DFT results

Q: What does rev-vdW-DF2 give for CH₂C(O)O on Cu(111)?
A: The nearest-neighbour C_ads–Cu_surf distance is 2.13 angstrom, the nearest-neighbour O_ads–Cu_surf distance is 2.01 angstrom, the intramolecular C–H bond length of the adsorbed species is 1.09 angstrom, the C–C bond distance in the adsorbate is 1.44 angstrom and the max. C-O bond length (adsorbate) is 1.33 angstrom.